With DFT-HSE06, we obtain for a nitrogen atom occupying an oxygen lattice site paired with a hydrogen interstitial defect (N_O–H_i) in MgO (magnesia) (charge -1, spin 1/2, about Cs symmetry, nucleus: Mg with 1 H at 1.87 Å and 6 O at 2.07 to 2.19 Å, 1.87 Å from the atom with the most spin) (remark: this charge is never the stable one; the isotropic part lacks core polarization) a ²⁵Mg isotropic hyperfine coupling constant of 2.12 MHz and a b(²⁵Mg) = (A∥ − a)/2 of -0.72 MHz.